r2SCAN+U gives V2NF3 [P4/mmm] an energy of formation of -2.14 eV per atom. r2SCAN+U gives Lu2Mn2O5 [Pnnm, orthorhombic] an energy of formation of -3.04 eV per atom. DFT-r2SCAN predicts that CoPd2Au4Zn5 [P4/mmm, tetragonal] has an energy of formation of -0.27 eV per atom. r2SCAN+rVV10 gives NbSn2Bi [P4/nmm, tetragonal] an energy of formation of 0.06 eV per atom. DFT-r2SCAN gives Cd2BeO3 [C2/c, monoclinic] an energy of formation of -1.70 eV per atom. HSEsol gives Cs5Bi3Br10F4 [Fm-3m] an energy of formation of -1.68 eV per atom. DFT-r2SCAN predicts that YIn3O6 [P6/mmm, hexagonal] has an energy of formation of -2.16 eV per atom. DFT-r2SCAN gives Au3GaO4 [P-1, triclinic] an energy of formation of -0.67 eV per atom. DFT-r2SCAN gives Ca3LaMnBi5 [P21/m] an energy of formation of -0.81 eV per atom. r2SCAN+rVV10 gives TbInSb2 [P3m1] an energy of formation of -0.57 eV per atom. r2SCAN+U predicts that Ni2WO5 [C2/m, monoclinic] has an energy of formation of -1.66 eV per atom. r2SCAN+U predicts that FeScTaO5 [Cmc21, orthorhombic] has an energy of formation of -3.02 eV per atom. DFT-r2SCAN predicts that ScIr5PtSnB [Imm2, orthorhombic] has an energy of formation of -0.49 eV per atom. r2SCAN+rVV10 gives HgTe [P42/mnm, tetragonal] an energy of formation of -0.10 eV per atom. In the lab, HgTe (F-43m) shows a formation enthalpy of -7.6 kcal/mol (298 K). r2SCAN+rVV10 gives Pb3Yb2SnTe6 [P3m1, trigonal] an energy of formation of -0.88 eV per atom. DFT-r2SCAN gives CsRaAs [F-43m, cubic] an energy of formation of -0.78 eV per atom. DFT-r2SCAN gives Sr3V2MoGe3 [Pmmn, orthorhombic] an energy of formation of -0.37 eV per atom. DFT-r2SCAN predicts that Cs2TeI4Cl2 [C2/m, monoclinic] has an energy of formation of -1.13 eV per atom. DFT-r2SCAN predicts that GdVO4 [I41/amd, tetragonal] has an energy of formation of -3.25 eV per atom. r2SCAN+rVV10 predicts that Ga2TeSe2 [Cc] has an energy of formation of -0.58 eV per atom. DFT-r2SCAN gives Nb2Mo2Mn8InAlSn2 [P4/mmm, tetragonal] an energy of formation of -0.07 eV per atom. DFT-HSE06 gives Ti2InN MAX phase an energy of formation of -1.15 eV per atom. r2SCAN+rVV10 predicts that Cu2Sn2O5 [P1, triclinic] has an energy of formation of -1.43 eV per atom. rev-vdW-DF2 gives NO2 [R-3, rhombohedral] an energy of formation of -0.17 eV per atom.